Simulation summary

| crystal | system | functional | remark | result |
|---|---|---|---|---|
| a-SiO2 slab with 4.1 surface OH per nm² | Hf(NO3)4 adsorbed, 1.45 nm² cell | transition-state theory on rev-vdW-DF2//r2SCAN+rVV10 | not checked against measurements; one patch of a glass that a learned potential made; the slab has a lower form | Arrhenius activation energy of molecular desorption (250 °C) 1.22 eV; log10 of the rate constant of molecular desorption in s⁻¹ (150 °C) 6.2; log10 of the rate constant of molecular desorption in s⁻¹ (250 °C) 9.0; log10 of the rate constant of molecular desorption in s⁻¹ (350 °C) 10.8; log10 of the rate constant of molecular desorption in s⁻¹ (450 °C) 12.2 |
| a-Si3N4 with 4.3 NH2/nm² and 4.3 NH/nm² | ZrCl4 adsorbed, 1.16 nm² cell | transition-state theory on r2SCAN+rVV10 | not checked against measurements; one patch of a glass that a learned potential made; the slab has a lower form | Arrhenius activation energy of molecular desorption (250 °C) 1.96 eV; log10 of the prefactor of molecular desorption in s⁻¹ (250 °C) 17.8; log10 of the rate constant of molecular desorption in s⁻¹ (150 °C) -5.6; log10 of the rate constant of molecular desorption in s⁻¹ (250 °C) -1.1; log10 of the rate constant of molecular desorption in s⁻¹ (350 °C) 1.9; log10 of the rate constant of molecular desorption in s⁻¹ (450 °C) 4.0 |